Calculated properties

KLiMgO$_2$ (space group C2/m, #12) by rMGGAC (remark: doubtful) => hole mass (harmonic mean over directions) 3.025 m_e
CaSnGeP$_2$ (space group R3m, #160) by HSE03 (remark: doubtful) => refractive index at 589 nm 4.294
Y$_2$ScIn$_3$Se$_6$ (space group C2/m, #12), thallium on the indium site (site 2 of 2), substituted fraction x = 1/12 by r²SCAN => lattice constant a 7.056 Å, lattice constant b 12.21 Å, lattice constant c 8.043 Å, mean distance from the doped site to its 6 nearest neighbours 3.289 Å, change in volume per atom 0.190 %
Cd2Hg2SSe3 (space group Pm), Te substituting for S, 1 in 4 by DFT-LDA => substitution energy 0.52 eV
W$_2$TiMoTe$_8$ (space group Pmm2, #25), neutral tungsten-site vacancy (site 1 of 2), vs. pure elements, 24 atoms/cell by r2SCAN+rVV10 => formation energy 2.65 eV
Pd$_{14}$AuBi (space group P4/mmm, #123), neutral palladium-site vacancy (site 2 of 5), vs. pure elements, 32 atoms/cell by GGA-PBEsol => formation energy 1.59 eV
TaV$_2$Mn$_3$ (space group P4/mmm, #123), neutral vanadium antisite on the manganese site (next to 6 Mn and 8 V), simulation box of 24 atoms by r²SCAN => mean outward shift of the defect site's first shell of neighbours 0.013 Å, largest shift of a host atom 0.019 Å
Sc$_3$In$_3$Ga$_2$N$_8$ (space group P2/m, #10), neutral indium-site vacancy (site 2 of 2), simulation box of 32 atoms by N12 (remark: doubtful: the moment doesn't fit the electron count, so bands are partly filled on this k-mesh) => net spin moment of the cell 2.337 μB, largest spin moment on one atom 0.230 μB
Al$_6$AsSb$_5$ (100) (space group C2, #5), film thickness 19.3 Å by HSE12 => calculated smallest direct gap 1.434 eV
RbK2TiCl6 (rubidium potassium titanium chloride) (space group R-3) by r²SCAN => net magnetic moment 0.10 μB/atom
Y$_8$Ag$_2$Ga (110) (space group C2/m, #12), film thickness 9.8 Å by GGA-PBEsol => work function 3.02 eV
NbNi$_2$Si$_2$ (space group I4/mmm, #139) by rMS-RPBEl (remark: doubtful: it includes the strain energy of another functional's geometry) => formation energy -0.58 eV/atom
SrRu$_2$GeP (space group I4mm, #107) by HISS+SOC => density of states within about 0.4 eV of the Fermi level 0.337 states/eV per atom
LaAg$_3$In$_2$ (space group P6$_3$/mmc, #194), neutral lanthanum-site vacancy, vs. pure elements, 36 atoms/cell by r²SCAN (remark: doubtful) => formation energy 3.09 eV
Be2Ru (space group P63/mmc), neutral Be vacancy (site 1 of 2), 36-atom cell by r²SCAN => mean outward shift of the defect site's first shell of neighbours -0.044 Å, largest shift of a host atom 0.048 Å
Fr$_3$LuF$_6$ (space group I4/m, #87), neutral francium-site vacancy (6-fold site), vs. pure elements, 30 atoms/cell by GGA-PBEsol => formation energy 5.59 eV
Sn$_2$SiTe$_2$SeS (space group Cm, #8) by r²SCAN (remark: doubtful: the cell and its end members may not have kept one structure) => energy of mixing from Sn2SiSe3S and Sn2SiTe3S in the Cm structure 19.05 meV/atom
Mn$_2$HfWO$_8$ (010) (space group Cmmm, #65), film thickness 3.5 Å by GGA-PBEsol (remark: not the ground state) => largest spin moment on one atom 3.289 μB
RbAlSbH (space group R3m) by HSE => calculated smallest direct gap 2.488 eV
ZrSnO$_4$ (001) (space group C2/c, #15), film thickness 7.6 Å by r²SCAN => ionization energy 6.72 eV
Ti$_3$B$_3$N (001) (space group Cmcm, #63), film thickness 4.5 Å by r²SCAN => mean distance to the nearest neighbour 1.919 Å, distance between the film's outermost nuclei 3.116 Å, shortest distance between two atoms 1.693 Å
SrNiGe$_3$ (space group I4mm, #107) by HISS => density of states within about 0.4 eV of the Fermi level 0.255 states/eV per atom
MgPt$_6$Sn (space group P4/mmm, #123), neutral platinum antisite on the tin site, vs. pure elements, 32 atoms/cell by r²SCAN => formation energy 2.11 eV
Zr5Fe4Rh (space group P4/mmm), (101) surface, 9.3 Å film by DFT-LDA => work function 3.52 eV